BEEF-vdW predicts that the (010) surface plane of ordered Bi2S1.5Se1.5 (space group Pmc2_1, No. 26) (11.5 Å film) (remark: doubtful: it includes the strain energy of another functional's geometry) has a specific surface energy of 0.23 J m-2.